[OFR2] Ti2Ir13Rh (Amm2, #38), distant pair (remark: doubtful: it includes the strain energy of another functional's geometry): binding energy E_b of the defect pair (negative for attraction) = 0.057 eV